Computed values

At the DFT (PBEsol) level, ZnY<sub>2</sub>GeO<sub>6</sub> (R-3) (remark: without LO-TO splitting) shows a highest zone-center phonon of 691 cm-1.
According to rVV10, GaMgNiRu (F-43m) (remark: without LO-TO splitting) has a highest zone-center phonon of 318 cm-1.